Simulation summary

LDA gives AuGe2 (Fm-3m) a near-Fermi-level density of states (DOS, window half-width ≈ 0.2 eV) of 0.507 states/eV per atom and an average Fermi velocity of 9.007 10⁵ m/s.